First-principles data

cubic BaTiO3 (Pm-3m) / DFT-PBEsol / energy relative to the Amm2 phase 3.47 meV per atom